First-principles data

TMS-functionalized α-cristobalite SiO2(101) with 2.4 O-TMS and 2.4 OH per nm², O atom (in C5H2F6O2; bonded to H and C; donating an H bond to O) of reacted hexafluoroacetylacetone (enol) (turned into C6H5F6O2 (with CH3 from the slab, on Si)), surface coverage 0.61 nm⁻² | r2SCAN+rVV10 (remark: one of several forms of this termination; other products may be lower) | O–H bond length 0.98 Å | O–C bond length 1.34 Å | H···O distance as donor D in D–H···O 1.79 Å | height z (z = 0 at the top heavy atom of the adsorbate-free surface) 1.9 Å